Be1 Cd3 Se2 Te2 (Cmm2) was studied in BEEF-vdW, where its formation enthalpy equals -0.5 eV/atom.